## C4 Ti3 W1 [R-3m]
r2SCAN+rVV10 results
density: 7.70 g/cm3
decomposition energy ΔEd (compound minus competing phases): 57 meV/atom
cohesion energy: 7.53 eV/atom
DOS at EF: 0.23 per eV per atom